At the BEEF-vdW on rescaled rev-vdW-DF2 geometries level, interstitial O in the subsurface of Si-terminated PtSi(011) (axes b < a < c, the most weakly bound atom of an adsorbed layer of 10.1 O atoms/nm² (8 per cell), with the others left on the surface, most stable site up to 2.37 Å deep) (remark: the same calculation in rev-vdW-DF2 missed its lab check on pure metals; a host atom moved far off its site; metastable, as a structure with a displaced host atom lies over 1 eV lower; reference state: metastable, as a structure with a displaced host atom lies over 1 eV lower) shows an energy difference ΔE with respect to O at the surface adsorption site of -0.29 eV.

According to r²SCAN+rVV10, an F atom (bonded to C; one of 3 alike) of intact adsorbed CF3 on clean Ru(0001) (coverage 0.99 per nm²) has a bond length d(F-C) of 1.42 Å and a vertical distance above the highest heavy atom of the adsorbate-free surface of 2.3 Å.